{"formula": "V_O + H near the interface of a-HfO2 on a-In3GaZn2O8", "case": "0.1 Å into the amorphous HfO2 from interface 1", "xc": "TASK", "remark": "one site in one model; one charge is only metastable; the glass itself may hold the carrier; the passivant doesn't stay bonded at the defect; includes a wider rearrangement of the stack; the same calculation in HSE06 missed its lab check", "trap energy ET − EV for the +3/+2 transition, with respect to the a-In3GaZn2O8 valence band [eV]": 2.54}
{"formula": "a-Al2O3/a-In3GaZn2O8 interface with a nearby oxygen vacancy", "case": "1.4 Å into the amorphous Al2O3 from interface 2, at a site bonded to 3 Al", "xc": "HISS", "remark": "one site in one model; one charge is only metastable; a nearby site is lower; a lower state of another sort isn't counted; includes a wider rearrangement of the stack; not converged with the cell's size; a lower structure may be missing; the same calculation in HSE06 missed its lab check", "trap energy ET − EV for the +2/+1 transition, with respect to the a-In3GaZn2O8 valence band [eV]": 4.41}